| Crystal | Symmetry | System | Theory | Remark | Result |
|---|---|---|---|---|---|
| Hf6PtBi | Pm-3 | Zn substituting for Pt, 1 in 4 | r²SCAN+rVV10 | - | density of states within about 0.4 eV of the Fermi level 0.712 states/eV per atom |
| CsCl-type RhIn | Pm-3m | Nb substituting for Rh, 1 in 16 | hybrid DFT (HSE06) | - | density of states within about 0.4 eV of the Fermi level 0.352 states/eV per atom |
| Ti2V3W | R-3m, No. 166 | - | DFT (r2SCAN) | - | density of states within about 0.4 eV of the Fermi level 1.673 states/eV per atom |
| Ru5Rh2Al7 | P2/m, No. 10 | - | r²SCAN+SOC | - | density of states within about 0.4 eV of the Fermi level 0.566 states/eV per atom |
| Pd2Sn | P-62m, No. 189 | Pb dopant on a Sn site (11-fold site), doped with 16.7% lead | DFT (r2SCAN) | - | density of states within about 0.4 eV of the Fermi level 0.280 states/eV per atom |
| Y8Ge5S | I-4, No. 82 | neutral vacancy on the Y sublattice (3-fold site), 28 atoms per supercell | r²SCAN+rVV10 | - | density of states within about 0.4 eV of the Fermi level 0.444 states/eV per atom |
| orthorhombic PtSi | Pnma | Pb substituting for Si, 12.5% Pb | hybrid DFT (HSE06) | - | density of states within about 0.4 eV of the Fermi level 0.204 states/eV per atom |
| Ba2Au3AgGa4 | P-4m2 | neutral Ba vacancy, 30-atom cell | r²SCAN+SOC | - | density of states within about 0.4 eV of the Fermi level 0.495 states/eV per atom |
| Fe2RuB3 | R32, No. 155 | - | rVV10 | - | density of states within about 0.4 eV of the Fermi level 0.480 states/eV per atom; energy of mixing from RuB and FeB in the P-6m2 structure 38.56 meV/atom |
| Ca4SnP | P4/mmm, No. 123 | neutral Ca-on-Sn antisite, 24 atoms per supercell | DFT (PBEsol) | - | density of states within about 0.4 eV of the Fermi level 0.611 states/eV per atom |
| W2MoSiC4 | P3m1, No. 156 | - | AM05 | - | density of states within about 0.4 eV of the Fermi level 0.514 states/eV per atom |
| ZrNiB4 | Cmmm, No. 65 | - | TASK | - | density of states within about 0.4 eV of the Fermi level 0.276 states/eV per atom |
| LaPt4Pd | P-6m2, No. 187 | - | DFT (r2SCAN) | - | density of states within about 0.4 eV of the Fermi level 0.629 states/eV per atom |
| Cu3Au-type Pt3In | - | Bi dopant on an In site, 1 out of 8 | optB88-vdW | - | density of states within about 0.4 eV of the Fermi level 0.648 states/eV per atom |
| PtPd3Te4Se4 | Cm | - | OFR2 | - | density of states within about 0.4 eV of the Fermi level 0.421 states/eV per atom |
| Ti4SiBi2 | I4/mcm | - | DFT (r2SCAN) | - | density of states within about 0.4 eV of the Fermi level 0.955 states/eV per atom |
| Ba2IrMnO6 | Fm-3m, No. 225 | neutral vacancy on the Mn sublattice, 40 atoms per supercell | r²SCAN+rVV10 | - | density of states within about 0.4 eV of the Fermi level 0.366 states/eV per atom; spin polarisation near the Fermi level 43.05 %; net spin moment of the cell 21.15 μB; largest spin moment on one atom 3.206 μB |
| Nb7Ru6B8 | P6/m, No. 175 | Ga dopant on a B site (6-fold site), 1 out of 16 | DFT (PBEsol) | - | density of states within about 0.4 eV of the Fermi level 0.431 states/eV per atom |
| MgTi5N6 | C2/m | Zr substituting for Ti (site 3 of 3), 1 in 15 | HSEsol | - | density of states within about 0.4 eV of the Fermi level 0.239 states/eV per atom |
| Co3Sn7 | Im-3m | - | DFT (PBEsol) | - | density of states within about 0.4 eV of the Fermi level 0.461 states/eV per atom |
| Ba3MgY3Se8 | R-3m, No. 166 | - | v2-sregTM | - | density of states within about 0.4 eV of the Fermi level 0.219 states/eV per atom |
| Mg4GaSn3 | P4/mmm | neutral Sn vacancy (site 1 of 2), 32-atom cell | HISS | doubtful | density of states within about 0.4 eV of the Fermi level 0.363 states/eV per atom |
| YNi3Si3 | I4/mmm, No. 139 | neutral vacancy on the Ni sublattice (5-fold site), 28 atoms per supercell | DFT (PBEsol) | - | density of states within about 0.4 eV of the Fermi level 0.426 states/eV per atom |
| Zr2NiPdBi2 | Pmm2 | - | r²SCAN+D3(BJ) | - | density of states within about 0.4 eV of the Fermi level 0.648 states/eV per atom; energy of mixing from ZrNiBi and ZrPdBi in the Pmma structure 16.93 meV/atom |
| Ba2Mg3Ag | R-3m, No. 166 | - | DFT (LDA) | - | density of states within about 0.4 eV of the Fermi level 0.884 states/eV per atom |
| ordered Hf0.5Zr0.5Sb0.5As0.5 | P-6m2, No. 187 | - | hybrid DFT (HSE06) | - | density of states within about 0.4 eV of the Fermi level 0.240 states/eV per atom |
| MgSc2Zr | P4/mmm, No. 123 | Hf dopant on a Zr site, 1 out of 8 | DFT (r2SCAN) | - | density of states within about 0.4 eV of the Fermi level 1.004 states/eV per atom |
| MnPt8 | I4/mmm | Co substituting for Pt (next to 1 Mn and 11 Pt), 1 in 24 | r²SCAN+rVV10 | - | density of states within about 0.4 eV of the Fermi level 0.956 states/eV per atom; spin polarisation near the Fermi level 13.86 %; largest spin moment on one atom 4.098 μB |
| YIn3N4 | Pm-3m, No. 221 | neutral Y self-interstitial, 32 atoms per supercell | DFT (PBEsol) | - | density of states within about 0.4 eV of the Fermi level 0.114 states/eV per atom |
| Ga2SnBi2 | I4/mmm | Sb substituting for Bi, 1 in 10 | MS-PBEl | - | density of states within about 0.4 eV of the Fermi level 0.515 states/eV per atom |
| Co4Al5Si | P-1, No. 2 | Ga dopant on a Co site (12-fold site), 1 out of 12 | WC | - | density of states within about 0.4 eV of the Fermi level 0.569 states/eV per atom |
| Sc2HfB6 | P6/mmm, No. 191 | neutral B self-interstitial, 27 atoms per supercell | DFT (r2SCAN) | - | density of states within about 0.4 eV of the Fermi level 0.173 states/eV per atom |